Within r2SCAN on r2SCAN+rVV10 geometries, a surface Zr atom (bonded to 6 O, and to C of the adsorbate; 1.6 Å below the adsorbate-free surface's top heavy atom) beside intact adsorbed Ru(EtCp)2 on hydroxyl-covered monoclinic ZrO₂(-111) with a bridging OH density of 4.5 × 10¹⁴ cm⁻² (areal coverage of 0.75 per square nanometer) is found to have a ground-state Bader charge of Zr of 2.62 e and a Bader charge on Zr in the core-hole state, including the charge of the hole of 2.66 e.